[r2SCAN meta-GGA] SrNi₄In₂ (space group I4/mcm): lattice constant a = 7.884 Å, lattice constant c = 7.825 Å
[r2SCAN meta-GGA] PdNiGe (space group P4/nmm), Sn substituting for Ge, 1 in 8: lattice constant a = 3.633 Å, lattice constant c = 6.273 Å, mean distance from the doped site to its 9 nearest neighbours = 2.614 Å, change in volume per atom = 2.255 %